DFT results

According to DFT-LDA, Hg₃S₂Te (No. 156) has a volume of 26.7 Å³ per atom. According to HSE06@PBE, Ge₂As₂Te₅ (No. 164) has a calculated smallest direct gap of 0.576 eV.